Calculated properties

According to r2SCAN+rVV10 with HSE06's edges, TiSi (space group Cmcm) (partner: GaN(10-10), face: (0 1 0)) has an electron Schottky barrier in contact with GaN(10−10) from r2SCAN+rVV10 using HSE06 band edges of 0.97 eV and a hole barrier height Φh of the Schottky contact to GaN(10−10), calculated with r2SCAN+rVV10 and HSE06 band-edge positions of 2.27 eV.

At the r2SCAN+rVV10 with HSE06's edges level, B33 HfNi (partner: GaN(10-10)) shows an electron Schottky barrier in contact with GaN(10−10) from r2SCAN+rVV10 using HSE06 band edges of 0.63 eV and a hole barrier height Φh of the Schottky contact to GaN(10−10), calculated with r2SCAN+rVV10 and HSE06 band-edge positions of 2.61 eV.

According to r2SCAN+rVV10 with HSE06's edges, Ca4Pb3Sn (space group P4/mmm, #123) (partner: GaN(10-10)) has an electron Schottky barrier in contact with GaN(10−10) from r2SCAN+rVV10 using HSE06 band edges of 1.40 eV and a hole barrier height Φh of the Schottky contact to GaN(10−10), calculated with r2SCAN+rVV10 and HSE06 band-edge positions of 1.85 eV.

According to r2SCAN+rVV10 with HSE06's edges, LuTc2SiC (space group Cmcm, #63) (partner: GaN(10-10)) has an electron Schottky barrier in contact with GaN(10−10) from r2SCAN+rVV10 using HSE06 band edges of 1.89 eV and a hole barrier height Φh of the Schottky contact to GaN(10−10), calculated with r2SCAN+rVV10 and HSE06 band-edge positions of 1.36 eV.

At the r2SCAN+rVV10 with HSE06's edges level, NbMo2BC (space group Cmcm) (partner: GaN(10-10)) shows an electron Schottky barrier in contact with GaN(10−10) from r2SCAN+rVV10 using HSE06 band edges of 1.22 eV and a hole barrier height Φh of the Schottky contact to GaN(10−10), calculated with r2SCAN+rVV10 and HSE06 band-edge positions of 2.02 eV.

At the r2SCAN+rVV10 with HSE06's edges level, Hf3N2 (space group Immm, #71) (partner: GaN(10-10)) shows an electron Schottky barrier in contact with GaN(10−10) from r2SCAN+rVV10 using HSE06 band edges of 1.06 eV and a hole barrier height Φh of the Schottky contact to GaN(10−10), calculated with r2SCAN+rVV10 and HSE06 band-edge positions of 2.19 eV.

At the r2SCAN+rVV10 with HSE06's edges level, BaGe (space group Cmcm, #63) (partner: GaN(10-10)) shows an electron Schottky barrier in contact with GaN(10−10) from r2SCAN+rVV10 using HSE06 band edges of 0.93 eV and a hole barrier height Φh of the Schottky contact to GaN(10−10), calculated with r2SCAN+rVV10 and HSE06 band-edge positions of 2.31 eV.

According to r2SCAN+rVV10 with HSE06's edges, η-Ti3N2 (partner: GaN(10-10)) has an electron Schottky barrier in contact with GaN(10−10) from r2SCAN+rVV10 using HSE06 band edges of 0.94 eV and a hole barrier height Φh of the Schottky contact to GaN(10−10), calculated with r2SCAN+rVV10 and HSE06 band-edge positions of 2.31 eV.